According to PBEsol on r2SCAN geometries, Ge impurity in molybdenum mononitride (space group Pnma, No. 62) (rich limits from the elemental reference phases or the onset of spontaneous vacancy formation, neglecting secondary compound phases) (remark: not checked against measurements; the perfect host can distort, which makes this less sure; this route is in doubt) has an equilibrium activation energy for diffusion by the interstitial mechanism, relative to its most stable site (Mo-rich limit) of 6.68 eV and an equilibrium activation energy for diffusion by the interstitial mechanism, relative to its most stable site (N-rich limit) of 7.75 eV.
According to RPBE on r2SCAN geometries, Fe impurity in tungsten disilicide (space group I4/mmm, No. 139) (rich limits from the elemental reference phases or the onset of spontaneous vacancy formation, neglecting secondary compound phases) (remark: not checked against measurements; may not be converged with the cell's size; this route is in doubt) has an equilibrium activation energy for diffusion by the interstitial mechanism, relative to its most stable site (W-rich limit) of 5.13 eV and an equilibrium activation energy for diffusion by the interstitial mechanism, relative to its most stable site (Si-rich limit) of 6.04 eV.
At the optB86b-vdW on r2SCAN geometries level, Ir impurity in niobium disilicide (space group P6222, No. 180) (rich limits from the elemental reference phases or the onset of spontaneous vacancy formation, neglecting secondary compound phases) (remark: not checked against measurements) shows an equilibrium activation energy for diffusion by the interstitial mechanism, relative to its most stable site (Nb-rich limit) of 3.51 eV and an equilibrium activation energy for diffusion by the interstitial mechanism, relative to its most stable site (Si-rich limit) of 4.39 eV.
At the r2SCAN level, Be impurity in molybdenum disilicide (space group I4/mmm, No. 139) (rich limits from the elemental reference phases or the onset of spontaneous vacancy formation, neglecting secondary compound phases) (remark: not checked against measurements; may not be converged with the cell's size; this route is in doubt) shows an equilibrium activation energy for diffusion by the interstitial mechanism, relative to its most stable site (Mo-rich limit) of 5.36 eV and an equilibrium activation energy for diffusion by the interstitial mechanism, relative to its most stable site (Si-rich limit) of 4.65 eV.
According to r2SCAN, dissolved V in TaN (space group P-6m2) (rich limits set by the pure elements or spontaneous vacancies, ignoring other compounds) (remark: not checked against measurements) has an equilibrium activation energy for diffusion by the interstitial mechanism, relative to its most stable site (Ta-rich limit) of 12.32 eV and an equilibrium activation energy for diffusion by the interstitial mechanism, relative to its most stable site (N-rich limit) of 14.97 eV.
According to r2SCAN, Na impurity in N5Ta4 (space group I4/m, No. 87) (rich limits from the elemental reference phases or the onset of spontaneous vacancy formation, neglecting secondary compound phases) (remark: not checked against measurements; this route is in doubt) has an equilibrium activation energy for diffusion by the interstitial mechanism, relative to its most stable site (Ta-rich limit) of 5.35 eV and an equilibrium activation energy for diffusion by the interstitial mechanism, relative to its most stable site (N-rich limit) of 6.29 eV.
According to r2SCAN, Ni impurity in titanium monosilicide (space group Pnma, No. 62) (rich limits from the elemental reference phases or the onset of spontaneous vacancy formation, neglecting secondary compound phases) (remark: not checked against measurements) has an equilibrium activation energy for diffusion by the interstitial mechanism, relative to its most stable site (Ti-rich limit) of 4.22 eV and an equilibrium activation energy for diffusion by the interstitial mechanism, relative to its most stable site (Si-rich limit) of 2.61 eV.
At the r2SCAN level, Ir impurity in tungsten (space group Pm-3n, No. 223) (remark: this method missed its lab check) shows an equilibrium activation enthalpy of interstitial diffusion, with its most stable site as the zero of energy of 8.05 eV.
According to optB86b-vdW on r2SCAN geometries, Ag impurity in palladium silicide (space group P-62m, No. 189) (rich limits from the elemental reference phases or the onset of spontaneous vacancy formation, neglecting secondary compound phases) (remark: not checked against measurements; this route is in doubt) has an equilibrium activation energy for diffusion by the interstitial mechanism, relative to its most stable site (Pd-rich limit) of 4.42 eV and an equilibrium activation energy for diffusion by the interstitial mechanism, relative to its most stable site (Si-rich limit) of 4.41 eV.
At the r2SCAN level, Ru impurity in trimolybdenum silicide (space group Pm-3n, No. 223) (rich limits from the elemental reference phases or the onset of spontaneous vacancy formation, neglecting secondary compound phases) (remark: not checked against measurements) shows an equilibrium activation energy for diffusion by the interstitial mechanism, relative to its most stable site (Mo-rich limit) of 7.00 eV and an equilibrium activation energy for diffusion by the interstitial mechanism, relative to its most stable site (Si-rich limit) of 7.44 eV.
At the optB86b-vdW on r2SCAN geometries level, Pt impurity in zirconium disilicide (space group Cmcm, No. 63) (rich limits from the elemental reference phases or the onset of spontaneous vacancy formation, neglecting secondary compound phases) (remark: not checked against measurements) shows an equilibrium activation energy for diffusion by the interstitial mechanism, relative to its most stable site (Zr-rich limit) of 4.07 eV and an equilibrium activation energy for diffusion by the interstitial mechanism, relative to its most stable site (Si-rich limit) of 3.06 eV.
According to PBEsol on r2SCAN geometries, In impurity in iridium monosilicide (space group Pnma, No. 62) (rich limits from the elemental reference phases or the onset of spontaneous vacancy formation, neglecting secondary compound phases) (remark: not checked against measurements) has an equilibrium activation energy for diffusion by the interstitial mechanism, relative to its most stable site (Ir-rich limit) of 4.44 eV and an equilibrium activation energy for diffusion by the interstitial mechanism, relative to its most stable site (Si-rich limit) of 4.53 eV.
At the optB86b-vdW on r2SCAN geometries level, Ga impurity in molybdenum monocarbide (space group P-6m2, No. 187) (rich limits from the elemental reference phases or the onset of spontaneous vacancy formation, neglecting secondary compound phases) (remark: not checked against measurements) shows an equilibrium activation energy for diffusion by the interstitial mechanism, relative to its most stable site (Mo-rich limit) of 4.13 eV and an equilibrium activation energy for diffusion by the interstitial mechanism, relative to its most stable site (C-rich limit) of 4.58 eV.
According to optB86b-vdW on r2SCAN geometries, dissolved Fe in TiC (space group Fm-3m) (rich limits set by the pure elements or spontaneous vacancies, ignoring other compounds) (remark: not checked against measurements) has an equilibrium activation energy for diffusion by the interstitial mechanism, relative to its most stable site (Ti-rich limit) of 4.02 eV and an equilibrium activation energy for diffusion by the interstitial mechanism, relative to its most stable site (C-rich limit) of 4.88 eV.
According to RPBE on r2SCAN geometries, Mn impurity in diniobium nitride (space group P-31m, No. 162) (rich limits from the elemental reference phases or the onset of spontaneous vacancy formation, neglecting secondary compound phases) (remark: not checked against measurements) has an equilibrium activation energy for diffusion by the interstitial mechanism, relative to its most stable site (Nb-rich limit) of 3.80 eV and an equilibrium activation energy for diffusion by the interstitial mechanism, relative to its most stable site (N-rich limit) of 5.01 eV.
At the optB86b-vdW on r2SCAN geometries level, Mn impurity in dinickel silicide (space group Pnma, No. 62) (rich limits from the elemental reference phases or the onset of spontaneous vacancy formation, neglecting secondary compound phases) (remark: not checked against measurements) shows an equilibrium activation energy for diffusion by the interstitial mechanism, relative to its most stable site (Ni-rich limit) of 4.35 eV and an equilibrium activation energy for diffusion by the interstitial mechanism, relative to its most stable site (Si-rich limit) of 4.30 eV.
According to r2SCAN, Li impurity in ruthenium monosilicide (space group Pm-3m, No. 221) (rich limits from the elemental reference phases or the onset of spontaneous vacancy formation, neglecting secondary compound phases) (remark: not checked against measurements) has an equilibrium activation energy for diffusion by the interstitial mechanism, relative to its most stable site (Ru-rich limit) of 6.79 eV and an equilibrium activation energy for diffusion by the interstitial mechanism, relative to its most stable site (Si-rich limit) of 6.52 eV.
At the PBEsol on r2SCAN geometries level, dissolved Nb in W2C (space group P-31m) (rich limits set by the pure elements or spontaneous vacancies, ignoring other compounds) (remark: not checked against measurements) shows an equilibrium activation energy for diffusion by the interstitial mechanism, relative to its most stable site (W-rich limit) of 8.09 eV and an equilibrium activation energy for diffusion by the interstitial mechanism, relative to its most stable site (C-rich limit) of 8.19 eV.
At the PBEsol on r2SCAN geometries level, Ag impurity in tantalum (space group P42/mnm, No. 136) (remark: the same calculation in r2SCAN missed its lab check; this route is in doubt) shows an equilibrium activation enthalpy of interstitial diffusion, with its most stable site as the zero of energy of 4.63 eV.
According to optB86b-vdW on r2SCAN geometries, Os impurity in tantalum hemicarbide (space group P-3m1, No. 164) (rich limits from the elemental reference phases or the onset of spontaneous vacancy formation, neglecting secondary compound phases) (remark: not checked against measurements; a lower, disordered structure isn't counted; this route is in doubt) has an equilibrium activation energy for diffusion by the interstitial mechanism, relative to its most stable site (Ta-rich limit) of 7.73 eV and an equilibrium activation energy for diffusion by the interstitial mechanism, relative to its most stable site (C-rich limit) of 8.72 eV.